Computed values

NaAg₃I₄ (P-43m) by vdW-DF-C09 → calculated energy band gap 1.9 eV
RbNbWO₆ (Imma), on the lattice of CsNbWO6 by HSE06@PBE → calculated energy band gap 4.5 eV